DFT results

## amorphous InGaZnO4 of low density (5.24 g/cm³), Zn atom (bonded to 4 O; 4.00 Å from the defect) at an O vacancy (charge 0; the missing O was bonded to 1 In, 1 Ga and 1 Zn; nearest metals Zn at 1.6 Å, Ga at 1.8 Å, In at 2.5 Å, Zn at 2.6 Å and In at 3.1 Å)
r²SCAN results
remark: such values missed their lab check; a learned potential made the glass; the sign means little, as η is near 1
⁶⁷Zn NMR quadrupolar coupling parameter C_Q: -23.0 MHz
asymmetry parameter η of the electric field gradient tensor: 0.92

## a free-standing (111) film of 5 cation layers cut from rhombohedral (R3) HfO2, indexed on a 5.1 × 5.1 × 5.1 Å cell, in-plane lattice relaxed, with areas as cut, bare, faces named by its polarization as cut
r²SCAN+rVV10 results
remark: not checked against measurements; the film left that phase as it relaxed, and what it became depends on the search
surface excess energy per unit area relative to the parent crystal, averaged over both sides: 1.236 J m-2
energy measured from that of the bulk P21/c monoclinic structure: 528.9 meV per cation
electron potential energy in vacuum outside the positive polar surface minus that outside the negative one: -2.41 eV

## Si(001)-(2×1):H surface, band of the Ge-H stretch of GeH bonded to three Si (one mode per cell) at the reacting site after the step H* + H* → H2(g) (with one atom from each of two neighbouring top atoms that aren't dimerised (SiH-H and GeH-H); each site atom also has an outer H), 2.4 nm² cell
r²SCAN+rVV10 results
remark: the product may have lower forms
harm. freq.: 2070 cm-1
anharmonic wavenumber estimated from a Morse potential: 1991 cm-1
ω_harm (D in place of H): 1474 cm-1

## SiHN(C(CH3)(NCH3))(CH3)* + H* formation from SiH2N(C(CH3)(NCH3))(CH3)* on a (10-15)-oriented Ru surface
rev-vdW-DF2 results
transition-state Si–H bond length for the bond being broken: 2.04 Å
modulus of the imaginary harmonic frequency of the transition structure on a rigid slab: 404 cm-1
net Bader charge on the adsorbate in the activated complex: 0.04 e
ΔE_ZPE‡ for the forward reaction: -0.06 eV

## amorphous SiO2 with free OH at a surface density of 1.4 groups/nm², one impact of a neutral 25 eV Ar atom, incident along the normal, on a line that passes 1.52 Å from O 3.6 Å below the top and 1.12 Å from O 6.3 Å below the top, slab at 0 K, depths below the host's highest atom, negative above it
r²SCAN molecular dynamics results
remark: the total energy wasn't well conserved; one trajectory, not a mean; a learned potential made the glass
kinetic energy of the impinging particle at a simulation time of 1.2 fs: 25.02 eV
kinetic energy of the impinging particle at a simulation time of 7.1 fs: 24.98 eV
kinetic energy of the impinging particle at a simulation time of 13 fs: 24.89 eV
kinetic energy of the impinging particle at a simulation time of 19 fs: 24.74 eV
kinetic energy of the impinging particle at a simulation time of 24.9 fs: 24.28 eV
kinetic energy of the impinging particle at a simulation time of 31 fs: 22.36 eV

## the gas-phase reaction CH2CHCHO → CH2CH + HCO
a collision-limit estimate on CCSD(T)//PBE0-D3(BJ) with Lindemann falloff results
remark: not checked against measurements
log10(k_max / s⁻¹) at 300 °C in 100 Pa N2, with k_max an upper bound on the rate constant: -18.1

## beta-trisilicon tetranitride (space group P63/m), P–B defect pair (PSi–BSi), charge -1, spin 1/2, about C1 symmetry, nucleus: Si with 4 N at 1.75 to 1.79 Å, 2.52 Å from the atom with the most spin
PBEsol on HSE06 geometries results
remark: this charge is never the stable one; the isotropic part lacks core polarization
²⁹Si isotropic hyperfine coupling constant: -11.8 MHz
anisotropic HF interaction constant b for ²⁹Si (defined by A∥ = a + 2b): -10.9 MHz

## Ge_Mo in MoSi2(10-11) (hexagonal, Si termination, site depth 4.6 Å)
BEEF-vdW on rescaled rev-vdW-DF2 geometries results
remark: the same calculation in rev-vdW-DF2 missed its lab check on pure metals
substitution energy E_sub (Ge on the Mo site, elemental solid reference states): 4.75 eV

## an isolated pair of neutral Li and Cu atoms, lowest electronic state found, head-on collision, by centre-of-mass energy
scalar-relativistic CCSD(T) results
remark: not checked against measurements
distance of closest approach at 1 eV: 1.441 Å
distance of closest approach at 3 eV: 1.300 Å
distance of closest approach at 10 eV: 1.065 Å
distance of closest approach at 30 eV: 0.844 Å
distance of closest approach at 100 eV: 0.618 Å
distance of closest approach at 300 eV: 0.423 Å

## CH3O on Cp-precovered Mo(110) (2.3 Cp/nm²), 1.75 nm² cell
rev-vdW-DF2 results
shortest interfacial O–Mo bond, adsorbate O to surface Mo: 2.14 Å
adsorbate C–H bond length: 1.10 Å
adsorbate C–O bond length: 1.43 Å

## Cd-substituted ZnO in the layered hexagonal phase, kept flat, with Cd at 4.17% cation-site occupancy, stress-free, one quasi-random Zn46Cd2O48 cell
DFT-LDA results
remark: not checked against measurements
a lattice parameter: 3.387 Å
cell length c: 4.440 Å

## bare Cu(111), reaction HfCl4 → HfCl3* + Cl* at a full inhibitor layer of ethanethiol (bound by EtSH → C2H5S* + ½ H2; 6.1 per nm²), 1.48 nm² cell, gas at 10 Pa
transition-state theory on optB88-vdW//r²SCAN+rVV10 results
remark: not checked against measurements; from a constrained structure, not a true saddle; includes a rearrangement of the surface; the inhibitors move aside, over an unknown barrier; with estimated vibrations
common logarithm of the forward reaction rate coefficient (per second, from the adsorbed state) at 250 °C: 4.9

## w-Al0.75Sc0.25N:B with B at 8.33% of cation sites, (0001) film at 0% biaxial strain, one quasi-random Al32Sc12B4N48 cell, single domain
r²SCAN+rVV10 results
remark: not checked against measurements
piezoelectric constant e33: 2.24 C m⁻²
piezoelectric constant e31: -0.60 C m⁻²
piezoelectric constant e15: -0.26 C m⁻²
e31,f: -1.73 C m⁻²

## α-aluminium oxide (space group R-3c), Fe dopant on an Al site (FeAl), charge +2, spin 3/2, about C3 symmetry, nucleus: O with 1 Fe at 1.80 Å and 3 Al at 1.93 to 2.13 Å, 1.8 Å from the atom with the most spin, mean of 3 alike
PBEsol on HSE06 geometries results
isotropic ¹⁷O HFCC: -3.56 MHz
axial component of the ¹⁷O hyperfine tensor, (A∥ − A_iso)/2: 5.92 MHz
¹⁷O quadrupole coupling constant: -4.26 MHz
net spin within the atom's Voronoi cell: 0.164 electrons

## gaseous NiHF, name: fluorohydridonickel
ωB97M-V//ωB97X-D3(BJ) results
remark: the singlet is spin-contaminated, so the true gap is probably about twice this
singlet–triplet splitting ΔEST (singlet minus triplet, no ZPE): 0.58 eV

## amorphous mixed oxide of indium, gallium and zinc in the atomic proportions 1:1:2, O atom (bonded to 1 Ga and 2 Zn; 2.79 Å from the defect) at an O vacancy (charge 0; the missing O was bonded to 2 In and 2 Zn; nearest metals Zn at 1.7 Å, In at 1.7 Å, In at 2.3 Å, Zn at 3.0 Å and Ga at 3.5 Å)
HSE06 on r²SCAN geometries results
remark: such values missed their lab check; a learned potential made the glass; the structure isn't a minimum in HSE06
electric quadrupole coupling constant C_Q of the O-17 nucleus: 4.88 MHz

## CH2CCHC(a) → CHCCHC(a) + H(a) on the Rh(111) facet
harmonic transition-state theory on r²SCAN+rVV10//rev-vdW-DF2 results
remark: the same calculation in rev-vdW-DF2 missed its lab check on barriers; the slab's lower magnetic state isn't used
log10(kf/s⁻¹) at 200 °C: 7.0
log10(kf/s⁻¹) at 300 °C: 8.1
log10(kf/s⁻¹) at 400 °C: 8.9
log10(k_rev/s⁻¹) at 300 °C, per site at unit coverages: 6.2

## carborundum (space group P63mc), interstitial H at the C core of the Frank partial of vacancy type, 4H polytype, Burgers vector 1/4[0001], line along ⟨11-20⟩, fault plane (0001), lowest core structure found, one defect per 12.3 Å of line
dielectric-dependent r²SCAN hybrid on r²SCAN geometries results
remark: the same calculation in r2SCAN missed its lab check in Si
defect–dislocation binding energy at midgap EF, q = 0 at the core and q = +1 in the bulk, positive for attraction: 2.41 eV

## C in place of one Si atom 4.4 Å below the Co/Si-terminated CoSi(100) surface
BEEF-vdW on rescaled rev-vdW-DF2 geometries results
remark: the same calculation in rev-vdW-DF2 missed its lab check on pure metals; the clean slab may be magnetic
C-on-Si formation energy E_form (chemical potentials: gas-phase CH4 − 2 H2 for C, elemental solid for Si): 5.01 eV